## LiUO2(PO4)·4H2O (P4/n, no. 85)
r2SCAN shifted to the HSE06 gap + spin-orbit coupling results
refractive index at long wavelengths: 1.59
electronic permittivity: 2.54
refractive index at 589 nm: 1.61
birefringence at long wavelengths: 0.088
birefringence at 589 nm: 0.086
Abbe number: 50

## Ag3AuS2 (R32, no. 155)
r2SCAN shifted to the HSE06 gap results
refractive index at long wavelengths: 2.64
electronic permittivity: 6.95
refractive index at 589 nm: 2.95
birefringence at long wavelengths: 0.130
birefringence at 589 nm: 0.108
onset of direct absorption at 1 per μm: 2.45 eV

## strontium hypophosphite (C2/c, no. 15)
r2SCAN+rVV10 shifted to the HSE06 gap results
refractive index at long wavelengths: 1.63
electronic permittivity: 2.67
refractive index at 589 nm: 1.65
birefringence at long wavelengths: 0.007
birefringence at 589 nm: 0.007
Abbe number: 58

## Li3CoCr3O8 (R-3m, no. 166)
r2SCAN+U shifted to the HSE06 gap results
refractive index at long wavelengths: 2.24
electronic permittivity: 5.00
refractive index at 589 nm: 2.42
birefringence at long wavelengths: 0.305
birefringence at 589 nm: 0.411
onset of direct absorption at 1 per μm: 2.34 eV

## Tl2Np3SnS8 (R3m, no. 160)
r2SCAN+rVV10 shifted to the HSE06 gap results
refractive index at long wavelengths: 2.53
electronic permittivity: 6.41
refractive index at 589 nm: 2.93
birefringence at long wavelengths: 0.075
birefringence at 589 nm: 0.228
onset of direct absorption at 1 per μm: 1.85 eV

## Nb3SeI3Br4 (P3m1, no. 156)
r2SCAN+rVV10 shifted to the HSE06 gap results
refractive index at long wavelengths: 2.80
electronic permittivity: 7.86
refractive index at 589 nm: 3.22
birefringence at long wavelengths: 0.446
birefringence at 589 nm: 0.188
onset of direct absorption at 1 per μm: 1.48 eV

## Li3LaSe3 (R-3)
r2SCAN shifted to the HSE06 gap results
refractive index at long wavelengths: 2.22
electronic permittivity: 4.92
refractive index at 589 nm: 2.34
birefringence at long wavelengths: 0.033
birefringence at 589 nm: 0.041
Abbe number: 13

## YAgF4 (Pnma)
r2SCAN shifted to the HSE06 gap results
refractive index at long wavelengths: 1.63
electronic permittivity: 2.66
refractive index at 589 nm: 1.65
birefringence at long wavelengths: 0.014
birefringence at 589 nm: 0.016
Abbe number: 67

## Cu3In3Ta2S8 (C2, no. 5)
r2SCAN shifted to the HSE06 gap results
refractive index at long wavelengths: 2.57
electronic permittivity: 6.59
refractive index at 589 nm: 2.82
birefringence at long wavelengths: 0.093
birefringence at 589 nm: 0.114
Abbe number: 6.9

## KGdSe4 (P4/nbm, no. 125)
r2SCAN+rVV10 shifted to the HSE06 gap results
refractive index at long wavelengths: 2.61
electronic permittivity: 6.83
refractive index at 589 nm: 2.92
birefringence at long wavelengths: 0.567
birefringence at 589 nm: 0.801
onset of direct absorption at 1 per μm: 2.34 eV

## calcium hafnate (I4/mcm, no. 140)
r2SCAN shifted to the HSE06 gap results
refractive index at long wavelengths: 1.96
electronic permittivity: 3.83
refractive index at 589 nm: 1.99
birefringence at long wavelengths: 0.032
birefringence at 589 nm: 0.033
Abbe number: 43

## Cs3CuMn2Cl9 (C2/m, no. 12)
r2SCAN+U+rVV10 shifted to the HSE06 gap results
refractive index at long wavelengths: 2.03
electronic permittivity: 4.14
refractive index at 589 nm: 2.55
birefringence at long wavelengths: 0.235
birefringence at 589 nm: 1.494
onset of direct absorption at 1 per μm: 1.55 eV

## MgFe2SbO6 (P1)
r2SCAN+U shifted to the HSE06 gap results
refractive index at long wavelengths: 2.09
electronic permittivity: 4.38
refractive index at 589 nm: 2.23
birefringence at long wavelengths: 0.018
birefringence at 589 nm: 0.041
onset of direct absorption at 1 per μm: 2.67 eV

## ordered Mg0.75Cd0.25O (Pmn2_1, no. 31)
r2SCAN shifted to the HSE06 gap results
refractive index at long wavelengths: 1.76
electronic permittivity: 3.09
refractive index at 589 nm: 1.80
birefringence at long wavelengths: 0.019
birefringence at 589 nm: 0.023
Abbe number: 26

## Ba2SbI (R-3m)
r2SCAN+rVV10 shifted to the HSE06 gap results
refractive index at long wavelengths: 2.49
electronic permittivity: 6.19
refractive index at 589 nm: 2.84
birefringence at long wavelengths: 0.031
birefringence at 589 nm: 0.013
onset of direct absorption at 1 per μm: 1.61 eV

## C14H8CuF4O5 (P-1, no. 2)
r2SCAN+rVV10 shifted to the HSE06 gap results
refractive index at long wavelengths: 1.67
electronic permittivity: 2.79
refractive index at 589 nm: 1.70
birefringence at long wavelengths: 0.219
birefringence at 589 nm: 0.240
Abbe number: 28